wurtzite AlN [P63mc], Hf on Al's site next to Y on Al's site, charge 0, spin 1/2, about C1 symmetry, nucleus: Al with 4 N at 1.87 to 1.89 Å, 3.18 Å from the atom with the most spin; HSE06 hybrid DFT (remark: the isotropic part lacks core polarization); isotropic hyperfine parameter a for ²⁷Al: 22.7 MHz; ²⁷Al dipolar hyperfine coupling b (A∥ = a_iso + 2b): 0.96 MHz
alpha-Al2O3 [R-3c], La on Al's site next to Si on Al's site, charge 0, spin 1/2, about C1 symmetry, nucleus: Al with 6 O at 1.71 to 2.05 Å, 3.91 Å from the atom with the most spin; PBEsol on HSE06 geometries (remark: this charge is never the stable one; the isotropic part lacks core polarization); isotropic hyperfine parameter a for ²⁷Al: 56.7 MHz; ²⁷Al dipolar hyperfine coupling b (A∥ = a_iso + 2b): 2.53 MHz